Calculated properties

InGaZnO₄ in the amorphous phase, O atom (bonded to 1 In, 1 Ga and 2 Zn at 1.82 to 2.48 Å), defect-free, melt-quenched sample 4
functional: HSE06 on r2SCAN geometries
remark: such values missed their lab check; a learned potential made the glass
electric quadrupole coupling constant C_Q of the O-17 nucleus: -2.23 MHz